{"compound": "cinnabar-type mercuric selenide", "system": "temperature: 600, bands: hse06, carriers: electrons, doping: 19", "method": "AMSET without the carriers' screening of phonons (r2SCAN's bands fitted to HSE06's, with spin-orbit coupling)", "S (AMSET, n_e = 10¹⁹ cm⁻³, T = 600 K) [μV/K]": -298, "maximum n-type power factor at 600 K (AMSET) [μW/(cm K²)]": 6.9, "AMSET-calculated best-axis power factor (PF) at 600 K, maximized over electron concentration [μW/(cm K²)]": 8.2, "AMSET n-type PF_best/PF_worst at 600 K and the optimal doping for the best axis": 1.3, "peak n-type ZT at 600 K with an assumed lattice thermal conductivity": 0.29}
{"compound": "Ge1 Pb1 S2", "space_group": "P21/c", "system": "temperature: 600, bands: hse06, carriers: electrons, doping: 19", "method": "AMSET without the carriers' screening of phonons (r2SCAN's bands fitted to HSE06's, with spin-orbit coupling)", "S (AMSET, n_e = 10¹⁹ cm⁻³, T = 600 K) [μV/K]": -373, "maximum n-type power factor at 600 K (AMSET) [μW/(cm K²)]": 10.7, "AMSET-calculated best-axis power factor (PF) at 600 K, maximized over electron concentration [μW/(cm K²)]": 24.2, "AMSET n-type PF_best/PF_worst at 600 K and the optimal doping for the best axis": 10.6, "peak n-type ZT at 600 K with an assumed lattice thermal conductivity": 0.46}
{"compound": "Cd2 Mg1 Sb4 Zn1", "space_group": "Pc", "system": "temperature: 600, bands: hse06, carriers: electrons, doping: 19", "method": "AMSET without the carriers' screening of phonons (r2SCAN's bands fitted to HSE06's, with spin-orbit coupling)", "S (AMSET, n_e = 10¹⁹ cm⁻³, T = 600 K) [μV/K]": -345, "maximum n-type power factor at 600 K (AMSET) [μW/(cm K²)]": 56.9, "AMSET-calculated best-axis power factor (PF) at 600 K, maximized over electron concentration [μW/(cm K²)]": 66.0, "AMSET n-type PF_best/PF_worst at 600 K and the optimal doping for the best axis": 1.5, "peak n-type ZT at 600 K with an assumed lattice thermal conductivity": 1.65}
{"compound": "BaZn2As2", "space_group": "P-3m1", "system": "temperature: 600, bands: hse06, carriers: electrons, doping: 19", "method": "AMSET without the carriers' screening of phonons (r2SCAN's bands fitted to HSE06's, with spin-orbit coupling)", "S (AMSET, n_e = 10¹⁹ cm⁻³, T = 600 K) [μV/K]": -307, "maximum n-type power factor at 600 K (AMSET) [μW/(cm K²)]": 33.2, "AMSET-calculated best-axis power factor (PF) at 600 K, maximized over electron concentration [μW/(cm K²)]": 48.3, "AMSET n-type PF_best/PF_worst at 600 K and the optimal doping for the best axis": 16.0, "peak n-type ZT at 600 K with an assumed lattice thermal conductivity": 0.72}